Computed values

Task: estimate the HISS result for a sodium-on-aluminum substitution (Na(Al)) in alpha-Al₂O₃ (net spin 1 μB at charge -1 and 0 μB at charge -2).
Answer: mass-weighted structural difference ΔQ = (Σ m_i ΔR_i²)^½ between charge states -1 and -2 1.51 amu^½ Å and max. atomic displacement, -1/-2 0.15 angstrom

Q: What does DFT-HSE06 give for Ta on Hf's site next to interstitial H in HfZrO4 (Pc) (net spin 1 μB at charge -1 and 0 μB at charge -2, in a metastable form at charge -2)?
A: The mass-weighted structural difference ΔQ = (Σ m_i ΔR_i²)^½ between charge states -1 and -2 is 4.71 amu^½ Å and the max. atomic displacement, -1/-2 is 0.27 angstrom.